Relaxed structures from a DFT study of a Si vacancy near the interface of HfO2/SiO2 on Si(110)

They can include metastable forms and reference structures, such as a clean host or a free molecule. Learned potentials proposed many of the starting structures, and made any amorphous part.

A periodic cell (H4Hf34O130Si121, charge -2), relaxed in r2SCAN:
289
Lattice="10.8885 0 0 0 11.549 0 -0.6497 0.8591 35.8661" pbc="T T T"
Si 2.368 5.844 0.248
Si 2.594 9.798 0.197
Si 1.275 0.187 0.307
Si 2.619 2.12 0.29
Si 8.053 5.973 0.331
Si 6.867 8.029 0.332
Si 6.91 3.881 0.445
Si 1.153 7.897 0.365
Si 1.085 3.903 0.535
Si 6.643 0.344 0.586
Si 8.16 10.061 0.568
Si 8.32 1.969 0.829
O 1.072 0.311 1.927
Si 3.934 5.951 2.083
Si 5.29 7.918 2.143
Si 5.297 4.003 2.219
Si 3.836 9.792 2.223
Si 3.827 2.129 2.318
Si 9.342 5.971 2.298
Si 10.667 7.934 2.319
Si 5.158 0.194 2.354
Si 10.645 4.018 2.464
Si 9.533 10.014 2.548
Si 9.61 1.946 2.781
Si 0.546 0.254 3.525
Si 2.299 2.017 4.133
Si 2.559 5.992 4.108
Si 6.541 7.884 4.148
Si 2.293 9.964 4.054
Si 6.57 0.177 4.241
Si 6.56 4.062 4.202
Si 7.928 5.979 4.185
Si 1.184 7.9 4.182
Si 7.916 9.782 4.223
Si 7.886 2.138 4.322
Si 1.206 4.088 4.27
Si 10.596 0.19 5.872
Si 3.761 2.103 6.02
Si 5.14 7.933 6.039
Si 3.745 9.858 5.988
Si 5.15 0.197 6.104
Si 5.15 4.031 6.082
Si 3.842 5.982 6.09
Si 9.29 5.979 6.106
Si 10.661 7.899 6.094
Si 9.26 9.815 6.144
Si 9.27 2.117 6.207
Si 10.65 4.052 6.162
Si 1.091 0.191 7.821
Si 6.522 0.203 8.023
Si 2.466 2.11 7.989
Si 6.524 4.041 8.008
Si 2.481 5.963 8.044
Si 7.875 5.985 7.986
Si 1.132 7.904 8.019
Si 6.493 7.907 7.972
Si 2.473 9.837 7.981
Si 7.874 9.809 8.047
Si 7.894 2.132 8.106
Si 1.119 4.042 8.095
Si 10.617 11.731 9.746
Si 9.305 5.994 9.864
Si 5.153 7.888 9.913
Si 10.65 7.916 9.927
Si 9.26 9.825 9.944
Si 5.176 11.752 9.948
Si 3.79 2.13 9.956
Si 9.312 2.115 9.993
Si 5.209 4.024 9.96
Si 10.63 4.071 10.026
Si 3.824 5.932 10.007
Si 3.808 9.831 9.963
Si 6.618 7.878 11.748
Si 1.032 11.734 11.664
Si 2.288 2.166 11.811
Si 6.76 4.013 11.772
Si 8.002 5.99 11.775
Si 1.152 7.866 11.835
Si 6.574 11.77 11.839
Si 2.429 9.844 11.914
Si 7.948 9.829 11.914
Si 8.026 2.052 11.965
Si 2.463 5.942 11.97
Si 0.946 4.07 12.087
Si 5.288 4.085 13.505
Si 5.063 0.423 13.601
Si 3.741 2.331 13.58
Si -0.199 11.71 13.643
Si -0.152 7.789 13.747
Si 5.307 8.002 13.651
Si 4.001 9.908 13.698
Si 3.988 5.999 13.788
Si 9.209 5.993 13.783
Si 9.411 9.692 13.801
Si 9.16 1.897 14.079
Si 10.386 3.99 14.123
O 1.167 11.851 14.637
H 5.763 0.651 14.872
H 8.233 6.211 14.892
O 6.269 8.351 14.955
O 3.205 2.771 15.13
O 5.562 3.936 15.187
O 0.763 7.825 15.166
O 3.439 5.471 15.301
O 8.694 9.348 15.271
O 3.752 9.675 15.34
O 8.201 1.462 15.398
O 0.209 4.22 15.646
Si 4.039 4.02 15.825
Si 7.216 9.223 15.912
O 6.793 10.778 16.158
Si 1.201 11.547 16.206
O 0.361 10.176 16.402
Si 0.849 8.638 16.544
Si 7.582 0.579 16.618
Si 3.375 9.899 16.867
O 2.645 11.35 16.907
O 0.489 1.176 17.001
Si -0.138 4.501 17.181
O 2.335 8.684 17.199
O 7.153 8.463 17.336
O 4.006 3.908 17.431
O 9.399 5.391 17.37
O 6.513 1.422 17.535
O 8.764 11.662 17.645
O -0.124 8.029 17.662
O 1.061 5.257 17.983
O 10.422 3.184 18.064
O 4.469 9.903 18.072
Si 0.481 1.935 18.398
Si 8.639 5.752 18.723
O 7.047 5.875 18.659
O 1.94 2.315 19.021
Si 6.516 1.81 19.109
O 8.969 7.328 19.194
Hf 6.853 7.938 19.164
Si 10.467 8.011 19.224
O 7.307 3.176 19.348
Hf 3.648 3.713 19.343
Hf 9.129 11.151 19.487
O -0.097 1.013 19.644
Si 1.257 5.558 19.583
Si 4.21 9.485 19.634
O 4.777 7.913 19.676
O 5.009 2.06 19.763
O 2.843 5.583 19.834
O 7.711 9.638 19.848
O 7.273 0.631 19.98
O 0.595 7.002 19.966
O 10.376 9.448 19.97
O 8.999 4.987 20.109
O 2.721 9.79 20.142
O 0.588 4.391 20.48
O 5.024 4.774 20.514
Hf 7.002 4.551 20.742
O 5.221 10.158 20.704
O 6.705 6.71 21.026
Hf 1.622 1.467 21.083
O 3.003 2.957 21.154
Hf 4.505 6.638 21.42
O 9.039 11.296 21.542
Hf 6.915 10.757 21.575
O 3.192 12.027 21.783
Hf 10.117 4.676 21.932
Hf 4.606 2.1 21.981
O 3.104 7.965 22.034
O 0.733 11.192 22.009
O 6.407 3.059 22.076
O 9.569 7.434 22.098
Hf 10.003 9.43 22.224
Hf 2.509 9.995 22.152
O 7.794 9.192 22.54
O 8.096 5.024 22.558
O 5.693 12.01 22.638
O 9.483 2.874 22.681
O 3.426 5.576 22.813
Hf 7.75 7.128 22.818
O 1.048 2.143 22.86
O 0.55 5.551 23.005
O 0.96 8.781 22.96
O 5.622 7.409 23.109
Hf 10.163 0.872 23.261
Hf 1.808 6.983 23.473
O 3.793 2.88 23.736
Hf 7.615 2.933 23.761
O 3.836 10.036 23.755
O 9.77 10.46 23.899
O 8.289 1.01 23.957
O 6.02 4.703 24.45
Hf 4.051 4.821 24.541
Hf 4.912 8.504 24.628
O 6.354 10.126 24.649
Hf 5.048 11.689 24.603
O 6.096 1.901 24.82
Hf 1.947 2.267 24.776
O 8.365 6.811 24.774
O 3.36 7.142 24.845
O 0.236 1.104 25.041
O 3.206 0.771 25.292
O 2.109 4.256 25.275
O 0.699 6.798 25.382
Hf 8.342 10.54 25.481
O 8.013 3.55 25.65
Hf 7.195 5.473 26.023
O 5.894 7.094 26.009
O 9.859 9.294 26.105
Hf 9.841 7.388 26.156
O 8.921 12.036 26.55
O 3.929 5.401 26.641
O 4.54 9.252 26.601
O 5.376 11.814 26.662
Hf 6.53 2.349 26.775
Hf 1.779 5.643 26.816
O 1.648 2.036 26.924
O 7.427 9.767 27.104
Hf -0.045 12.063 27.111
O 4.485 2.55 27.228
O 8.632 6.146 27.332
O 6.285 4.292 27.407
O 1.802 10.838 27.387
Hf 3.319 0.796 27.451
Hf 4.471 7.336 27.459
O 0.195 4.641 27.596
O 2.465 7.524 27.588
Hf 5.768 10.182 27.932
O -0.093 7.414 28.011
Hf 1.152 9.041 28.268
Hf 4.461 4.18 28.443
O -0.374 1.763 28.536
O 2.518 4.532 28.478
O 6.978 1.709 28.56
O -0.377 10.512 28.615
Hf 1.101 3.033 28.786
O 5.33 8.506 28.945
Hf 9.82 5.659 28.997
O 4.93 6.069 29.028
O 4.386 11.445 29.027
O 2.704 1.815 29.298
O 8.36 4.522 29.706
O 8.158 11.301 29.696
Si 7.43 1.163 30.004
O 1.816 8.917 30.043
Si 9.619 10.667 29.977
O 0.295 4.393 30.159
O 4.779 3.299 30.313
O 9.33 9.179 30.42
Hf 4.211 1.144 30.634
O 9.736 6.727 30.648
Hf 5.374 7.219 30.658
O 8.449 2.144 30.765
O 6.128 0.899 30.91
O 7.248 7.582 30.947
Si 8.28 3.722 31.107
O -0.448 11.495 31.092
Si 8.806 7.899 31.234
O 4.031 8.41 31.413
Si 2.43 8.475 31.498
O 0.526 2.339 31.59
Si 0.155 3.927 31.733
Si 5.287 4.037 31.731
O 4.884 5.578 31.713
O 6.888 3.948 31.87
O 1.852 7.027 31.914
O 9.491 4.11 32.125
O 3.477 11.676 32.117
Si -0.058 0.964 32.283
O 1.953 9.551 32.584
O 1.208 4.658 32.696
O 4.584 3.029 32.8
O 8.923 8.274 32.79
Si 1.327 6.212 33.214
Si 2.44 10.983 33.157
O 1.131 11.927 33.188
O 9.643 1.266 33.311
O -0.181 6.611 33.57
Si 9.585 7.63 34.11
Si 4.562 3.014 34.46
O 2.269 6.463 34.508
O 2.916 10.761 34.681
Si 9.434 1.127 34.943
O 3.007 3.153 34.863
O 5.425 4.311 34.913
O 8.465 6.808 34.916
H 5.408 8.983 34.94
O 5.212 1.636 35.009
O -0.6 8.794 34.971
H -0.493 4.694 35.237
O 8.514 11.337 35.153
O 8.61 2.477 35.347

A periodic cell (H4Hf34O130Si121, charge -2), relaxed in r2SCAN:
289
Lattice="10.8885 0 0 0 11.549 0 -0.6497 0.8591 35.8661" pbc="T T T"
Si 2.419 5.798 0.19
Si 6.674 7.892 0.218
Si 6.792 3.843 0.341
Si 7.996 5.916 0.263
Si 1.187 7.766 0.333
Si 2.386 9.745 0.311
Si 7.888 9.932 0.279
Si 6.526 0.311 0.513
Si 2.497 2.168 0.493
Si 1.066 3.971 0.546
O 1.35 1.013 0.591
Si 0.475 11.159 0.562
Si 8.187 1.954 0.672
Si 9.602 10.001 1.99
Si 3.944 5.941 2.075
Si 5.27 7.924 2.133
Si 5.356 4.031 2.242
Si 9.34 5.942 2.239
Si 3.81 9.805 2.228
Si 10.71 7.889 2.254
Si 5.154 0.188 2.351
Si 3.907 2.16 2.363
Si 10.615 3.968 2.436
Si 9.579 1.871 2.525
Si 1.04 0.221 3.87
Si 6.708 7.999 4.042
Si 8.162 9.94 4.004
Si 2.579 5.988 4.082
Si 6.663 0.221 4.17
Si 2.474 2.083 4.221
Si 7.997 2.167 4.192
Si 1.212 4.074 4.241
Si 6.651 4.093 4.2
Si 7.991 6.024 4.152
Si 1.213 7.922 4.16
Si 2.487 9.903 4.184
Si -0.104 0.238 5.95
Si 3.95 6.026 6.032
Si 5.34 7.949 6.003
Si 9.401 9.872 6.034
Si 5.288 0.206 6.079
Si 3.926 2.146 6.075
Si 9.366 2.131 6.123
Si 5.274 4.081 6.098
Si 9.362 6.01 6.082
Si 10.741 7.92 6.086
Si 3.934 9.825 6.061
Si 10.717 4.077 6.153
Si 1.221 0.219 7.895
Si 6.639 0.223 8.005
Si 2.584 2.145 8.009
Si 6.644 4.069 8.017
Si 2.593 6.005 8.002
Si 8 6.001 7.998
Si 1.231 7.933 8.007
Si 6.639 7.916 7.96
Si 8.002 9.839 7.968
Si 2.593 9.851 8.005
Si 8.013 2.148 8.059
Si 1.227 4.077 8.069
Si -0.168 11.751 9.783
Si 9.425 6.011 9.868
Si -0.13 7.939 9.924
Si 5.263 7.912 9.892
Si 9.363 9.843 9.904
Si 5.279 11.773 9.929
Si 9.418 2.141 9.969
Si 3.896 2.156 9.973
Si 5.316 4.047 9.965
Si -0.139 4.092 10.019
Si 3.925 5.958 9.98
Si 3.914 9.85 9.983
Si 6.706 7.895 11.739
Si 1.126 11.754 11.696
Si 2.386 2.185 11.822
Si 6.855 4.036 11.782
Si 8.097 6.011 11.764
Si 1.249 7.89 11.845
Si 6.675 11.789 11.815
Si 8.124 2.075 11.948
Si 8.041 9.842 11.881
Si 2.53 9.866 11.934
Si 2.56 5.963 11.951
Si 1.044 4.087 12.09
Si 5.384 4.104 13.522
Si 5.168 0.442 13.583
Si 3.839 2.347 13.586
Si 5.387 8.015 13.645
Si 4.098 9.932 13.717
Si -0.126 11.72 13.659
Si 4.073 6.011 13.777
Si 9.292 6.009 13.775
Si -0.071 7.803 13.752
Si 9.484 9.702 13.794
Si 9.23 1.908 14.085
Si 10.457 4.002 14.126
O 1.23 11.845 14.664
H 5.889 0.694 14.836
H 8.311 6.229 14.88
O 6.346 8.345 14.954
O 3.29 2.781 15.131
O 5.635 3.964 15.209
O 0.822 7.831 15.182
O 3.504 5.486 15.285
O 8.75 9.367 15.258
O 8.262 1.479 15.403
O 3.854 9.723 15.362
O 0.247 4.234 15.663
Si 4.104 4.042 15.83
Si 7.276 9.238 15.91
O 6.842 10.792 16.146
Si 1.242 11.544 16.234
O 0.405 10.171 16.429
Si 7.62 0.597 16.618
Si 0.908 8.637 16.564
Si 3.437 9.919 16.881
O 2.684 11.358 16.937
O 0.51 1.173 17.01
Si -0.132 4.503 17.192
O 2.405 8.691 17.191
O 7.2 8.49 17.341
O 4.038 3.936 17.435
O 9.405 5.393 17.373
O 6.541 1.434 17.531
O -0.053 8.017 17.688
O 8.788 11.671 17.657
O 1.059 5.249 18.014
O 10.413 3.178 18.058
O 4.515 9.922 18.1
Si 0.478 1.937 18.404
Si 8.64 5.762 18.723
O 7.048 5.888 18.658
O 1.935 2.328 19.024
Si 6.515 1.814 19.111
O 8.976 7.34 19.179
Hf 6.85 7.949 19.161
Si 10.48 8.008 19.239
Hf 3.649 3.716 19.341
O 7.308 3.178 19.362
Hf 9.123 11.146 19.5
Si 1.245 5.544 19.617
O -0.101 1.019 19.651
O 4.771 7.914 19.679
Si 4.214 9.489 19.652
O 5.004 2.066 19.758
O 2.831 5.579 19.861
O 7.706 9.636 19.876
O 7.26 0.627 19.983
O 0.577 6.985 20.005
O 10.376 9.448 19.979
O 8.992 5.001 20.113
O 2.72 9.798 20.139
O 0.573 4.37 20.503
O 5.017 4.786 20.513
Hf 6.991 4.562 20.745
O 5.214 10.147 20.742
O 6.693 6.726 21.029
Hf 1.606 1.485 21.091
O 2.997 2.967 21.156
Hf 4.484 6.643 21.428
O 9.031 11.303 21.548
Hf 6.902 10.772 21.599
O 3.172 12.036 21.79
Hf 10.092 4.677 21.944
Hf 4.584 2.109 22.001
O 3.079 7.967 22.031
O 0.719 11.203 22.012
O 6.385 3.066 22.079
O 9.543 7.448 22.112
Hf 9.987 9.438 22.237
Hf 2.489 10.003 22.15
O 8.068 5.032 22.559
O 7.78 9.214 22.583
O 5.658 12.01 22.649
O 9.453 2.884 22.7
O 3.399 5.581 22.825
Hf 7.723 7.139 22.824
O 1.022 2.154 22.866
O 0.521 5.557 23.014
O 0.942 8.79 22.963
O 5.596 7.418 23.12
Hf 10.137 0.88 23.257
Hf 1.78 6.991 23.476
O 3.749 2.883 23.752
Hf 7.579 2.924 23.767
O 3.791 10.032 23.77
O 8.241 0.999 23.925
O 9.768 10.481 23.906
O 5.964 4.697 24.457
Hf 3.998 4.829 24.562
Hf 4.875 8.501 24.648
Hf 4.992 11.685 24.615
O 6.299 10.127 24.654
O 6.047 1.892 24.814
Hf 1.908 2.273 24.791
O 8.321 6.776 24.775
O 3.322 7.146 24.854
O 0.188 1.122 25.043
O 3.149 0.759 25.306
O 2.064 4.258 25.303
O 0.673 6.797 25.388
Hf 8.288 10.527 25.452
O 7.953 3.539 25.663
Hf 7.138 5.465 26.025
O 5.844 7.089 26.021
O 9.768 9.246 26.056
Hf 9.798 7.354 26.154
O 8.867 12.02 26.526
O 4.508 9.251 26.633
O 3.865 5.416 26.671
O 5.322 11.817 26.68
Hf 6.443 2.355 26.77
Hf 1.722 5.656 26.848
O 1.592 2.023 26.934
O 7.376 9.771 27.086
Hf -0.104 12.05 27.095
O 4.396 2.557 27.219
O 8.568 6.136 27.342
O 6.205 4.298 27.403
O 1.734 10.824 27.421
Hf 3.263 0.781 27.469
Hf 4.438 7.34 27.49
O 0.129 4.637 27.597
O 2.43 7.54 27.645
O -0.128 7.391 28.007
Hf 5.748 10.186 27.965
Hf 1.097 9.033 28.315
O -0.448 1.742 28.521
Hf 4.392 4.17 28.462
O 2.449 4.519 28.501
O -0.509 10.457 28.544
O 6.836 1.765 28.581
Hf 1.025 3.016 28.778
Hf 9.736 5.641 29.006
O 5.353 8.486 28.967
O 4.867 6.054 29.055
O 4.316 11.433 29.053
O 2.622 1.791 29.312
O 7.991 11.313 29.6
O 8.237 4.57 29.765
Si 9.44 10.631 29.87
Si 7.301 1.179 30.001
O 0.176 4.358 30.147
O 1.702 8.975 30.123
O 4.669 3.28 30.34
O 9.065 9.159 30.307
O 9.709 6.751 30.627
Hf 4.099 1.125 30.671
O 8.344 2.152 30.735
Hf 5.316 7.184 30.689
O 6.024 0.9 30.94
O 10.281 11.451 30.97
Si 8.155 3.718 31.137
O 7.185 7.468 31.083
Si 8.738 7.884 31.226
O 3.968 8.402 31.384
O 0.399 2.292 31.546
Si 2.373 8.475 31.541
Si 0.044 3.881 31.718
O 4.784 5.558 31.741
Si 5.153 4.008 31.771
O 6.758 3.881 31.922
O 1.794 7.01 31.898
O 9.389 4.087 32.139
Si -0.224 0.902 32.175
O 3.345 11.701 32.186
O 1.132 4.611 32.647
O 8.997 8.329 32.746
O 1.989 9.486 32.725
O 4.363 3.033 32.821
O 0.917 11.815 33.086
O 9.445 1.197 33.157
Si 1.284 6.157 33.18
Si 2.293 11.002 33.217
O -0.211 6.569 33.58
Si 9.564 7.62 34.078
O 2.273 6.36 34.45
Si 4.312 2.965 34.485
Si 9.091 0.949 34.739
O 8.04 11.235 34.739
O 8.383 6.824 34.825
O 2.644 10.96 34.794
H 5.138 8.718 34.875
O 5.068 1.619 34.965
O 2.759 2.911 34.963
O 5.076 4.322 34.951
O -0.618 8.745 34.987
O 8.406 2.373 35.163
H -0.472 4.653 35.226

A periodic cell (H4Hf34O130Si121, charge +2), relaxed in HSE06:
289
Lattice="10.8885 0 0 0 11.549 0 -0.6497 0.8591 35.8661" pbc="T T T"
Si 2.587 2.098 0.196
Si 2.345 5.767 0.195
Si 2.707 9.635 0.161
Si 1.133 7.824 0.292
Si 6.598 7.781 0.254
Si 7.722 9.887 0.278
Si 8.035 5.888 0.368
Si 1.018 3.835 0.458
Si 6.879 3.825 0.502
Si 6.456 0.305 0.558
Si 8.218 1.833 0.79
Si 3.842 5.873 2.096
Si 5.25 3.95 2.239
Si 5.205 7.814 2.183
Si 3.809 9.736 2.232
Si 3.766 2.073 2.266
Si 9.293 5.869 2.336
Si 10.712 7.825 2.281
Si 8.985 9.434 2.253
Si 5.081 0.144 2.383
Si 10.676 3.908 2.438
Si 9.665 1.778 2.683
Si 0.782 0.403 3.994
Si 2.265 9.932 4.038
Si 2.517 5.996 4.113
Si 6.516 7.809 4.14
Si 6.533 0.169 4.227
Si 2.394 2.145 4.178
Si 6.577 3.98 4.185
Si 7.918 5.919 4.223
Si 1.103 7.904 4.22
Si 7.96 2.048 4.286
Si 1.139 4.111 4.301
Si 7.867 9.776 4.254
Si 5.113 7.932 6.04
Si 3.721 9.878 5.999
Si 5.159 0.187 6.12
Si 10.582 0.209 6.072
Si 3.801 2.104 6.087
Si 5.186 4.018 6.087
Si 3.837 5.965 6.074
Si 9.257 5.954 6.147
Si 10.629 7.867 6.138
Si 9.27 9.793 6.147
Si 9.24 2.124 6.244
Si 10.628 4.043 6.206
Si 1.124 0.189 7.942
Si 6.513 0.199 8.044
Si 2.471 2.121 8.027
Si 6.509 4.044 8.036
Si 2.491 5.954 8.047
Si 7.848 5.988 8.015
Si 1.135 7.89 8.034
Si 6.47 7.914 7.979
Si 2.473 9.82 8.007
Si 7.861 9.81 8.045
Si 7.869 2.133 8.137
Si 1.116 4.043 8.118
Si 10.596 11.731 9.799
Si 9.3 5.998 9.871
Si 5.144 7.889 9.925
Si 10.649 7.911 9.936
Si 9.256 9.815 9.942
Si 3.789 2.134 9.986
Si 9.305 2.12 10.01
Si 5.198 4.027 9.98
Si 10.624 4.075 10.043
Si 3.817 5.933 10.017
Si 3.804 9.825 9.984
Si 5.159 11.749 9.956
Si 6.618 7.879 11.744
Si 1.029 11.736 11.693
Si 2.272 2.172 11.817
Si 6.763 4.017 11.764
Si 7.995 5.994 11.774
Si 1.145 7.864 11.843
Si 6.571 11.765 11.826
Si 2.417 9.842 11.921
Si 7.944 9.826 11.906
Si 8.011 2.053 11.969
Si 2.453 5.944 11.972
Si 0.934 4.077 12.101
Si 5.282 4.099 13.489
Si 5.056 0.427 13.58
Si 3.748 2.344 13.571
Si 5.308 8.012 13.651
Si 4.006 9.912 13.699
Si -0.212 11.727 13.657
Si 3.995 6.009 13.782
Si 9.19 5.998 13.782
Si -0.169 7.785 13.756
Si 9.415 9.7 13.803
Si 9.143 1.905 14.091
Si 10.359 4 14.135
O 1.155 0.351 14.613
H 5.798 0.642 14.823
H 8.192 6.213 14.866
O 6.285 8.371 14.917
O 3.216 2.791 15.094
O 5.562 3.949 15.147
O 0.749 7.799 15.147
O 8.677 9.354 15.235
O 3.448 5.475 15.268
O 3.768 9.663 15.317
O 8.187 1.473 15.378
O 0.184 4.234 15.624
Si 4.048 4.029 15.821
Si 7.209 9.243 15.912
O 6.797 10.804 16.114
Si 1.209 11.55 16.182
O 0.382 10.167 16.292
Si 0.848 8.636 16.52
Si 7.588 0.587 16.626
O 2.659 11.346 16.846
Si 3.377 9.893 16.851
O 0.496 1.152 16.998
Si -0.151 4.506 17.176
O 2.335 8.68 17.151
O 7.141 8.482 17.315
O 4.014 3.911 17.406
O 9.383 5.383 17.352
O 6.525 1.437 17.523
O -0.134 8.075 17.641
O 8.776 11.658 17.617
O 10.43 3.171 18.022
O 1.046 5.272 17.953
O 4.457 9.904 18.052
Si 0.492 1.935 18.386
O 7.049 5.896 18.643
Si 8.637 5.759 18.712
O 1.946 2.317 19.001
Si 6.529 1.829 19.102
O 8.975 7.336 19.164
Hf 6.861 7.948 19.161
Si 10.467 8.028 19.208
O 7.309 3.197 19.334
Hf 3.655 3.732 19.337
Hf 9.134 11.163 19.478
O -0.09 1.021 19.627
Si 1.253 5.572 19.555
Si 4.217 9.507 19.626
O 4.789 7.94 19.67
O 5.025 2.075 19.751
O 2.839 5.586 19.788
O 7.721 9.652 19.833
O 0.605 7.021 19.926
O 7.29 0.647 19.957
O 10.374 9.461 19.954
O 8.997 4.998 20.095
O 2.734 9.81 20.139
O 0.582 4.415 20.454
O 5.024 4.792 20.509
Hf 7.005 4.564 20.736
O 5.236 10.192 20.672
O 6.711 6.731 21.011
Hf 1.63 1.466 21.065
O 3.011 2.957 21.123
Hf 4.518 6.663 21.409
O 9.044 11.306 21.529
Hf 6.926 10.771 21.555
O 3.197 12.043 21.792
Hf 10.123 4.675 21.922
Hf 4.618 2.109 21.951
O 3.125 7.989 22.042
O 0.737 11.21 22
O 6.417 3.077 22.079
O 9.575 7.469 22.095
Hf 2.513 10.011 22.148
Hf 10.01 9.45 22.217
O 8.111 5.048 22.536
O 7.787 9.212 22.532
O 5.71 12.031 22.636
O 9.478 2.884 22.699
O 1.044 2.159 22.832
O 3.429 5.596 22.787
Hf 7.763 7.145 22.801
O 0.971 8.799 22.945
O 0.546 5.571 22.987
O 5.632 7.402 23.103
Hf 10.167 0.885 23.261
Hf 1.812 6.996 23.448
O 3.807 2.903 23.708
Hf 7.617 2.927 23.766
O 3.847 10.05 23.754
O 9.774 10.473 23.9
O 8.294 1.009 23.968
O 6.036 4.716 24.457
Hf 4.065 4.845 24.503
Hf 4.916 8.512 24.603
Hf 5.046 11.701 24.58
Hf 1.958 2.299 24.721
O 6.35 10.142 24.671
O 8.372 6.825 24.773
O 3.365 7.125 24.843
O 6.114 1.903 24.865
O 0.254 1.133 25.032
O 3.209 0.813 25.272
O 2.144 4.282 25.258
O 0.705 6.826 25.376
Hf 8.347 10.57 25.475
O 8.018 3.557 25.658
Hf 7.203 5.483 26.002
O 5.91 7.113 26.009
Hf 9.843 7.413 26.136
O 9.851 9.319 26.128
O 8.95 12.055 26.546
O 3.962 5.417 26.641
O 4.534 9.248 26.576
O 5.309 11.82 26.655
Hf 6.569 2.358 26.796
Hf 1.813 5.688 26.771
O 1.667 2.072 26.89
O 7.424 9.854 27.143
Hf -0.034 12.08 27.093
O 4.529 2.555 27.296
O 8.651 6.168 27.326
Hf 3.319 0.833 27.408
O 6.322 4.298 27.424
Hf 4.484 7.36 27.44
O 1.794 10.861 27.361
O 0.21 4.695 27.583
O 2.475 7.545 27.571
Hf 5.732 10.223 27.89
O -0.093 7.449 28.011
Hf 1.171 9.062 28.226
Hf 4.479 4.244 28.406
O 7.043 1.581 28.547
O -0.319 1.763 28.549
O 2.532 4.6 28.466
Hf 1.127 3.084 28.676
O -0.332 10.522 28.68
Hf 9.831 5.695 28.95
O 4.97 6.123 29.036
O 5.25 8.573 28.954
O 4.359 11.483 29.033
O 2.708 1.883 29.296
O 8.373 4.577 29.711
O 8.311 11.339 29.935
Si 7.474 1.164 30.034
O 1.863 8.964 30.011
Si 9.772 10.701 30.084
O 0.292 4.309 30.172
O 4.802 3.35 30.312
Hf 4.216 1.216 30.564
O 9.722 6.751 30.635
Hf 5.384 7.329 30.621
O 9.54 9.257 30.684
O 8.447 2.208 30.784
O 7.263 7.759 30.847
O 6.13 0.934 30.902
Si 8.289 3.786 31.099
Si 8.819 7.932 31.221
O -0.16 11.514 31.163
O 4.026 8.478 31.494
Si 2.432 8.583 31.47
Si 0.156 3.964 31.748
Si 5.315 4.128 31.688
O 4.924 5.667 31.704
O 0.572 2.389 31.918
O 6.907 4.017 31.886
O 1.795 7.188 31.976
O 9.496 4.147 32.151
O 3.362 11.921 32.18
Si -0.056 0.993 32.361
O 1.902 9.72 32.516
O 1.218 4.75 32.672
O 4.601 3.147 32.8
O 8.805 8.131 32.836
O 9.483 1.09 33.21
Si 1.337 6.274 33.2
Si 2.5 11.039 33.174
O 1.094 12.014 33.59
O -0.145 6.621 33.715
Si 9.543 7.591 34.124
Si 4.55 3.091 34.412
O 2.303 6.457 34.512
Si 8.95 0.977 34.715
O 3.047 10.656 34.659
O 3.012 3.289 34.867
H 5.096 8.572 34.898
O 8.041 11.198 34.882
O 5.072 1.67 35.019
O 5.465 4.308 34.958
O 8.484 6.769 35.023
O 10.211 8.807 34.986
O 8.249 2.353 35.167
H -0.62 4.588 35.219
Si 0.951 0.861 35.406
O -0.637 12.355 35.682
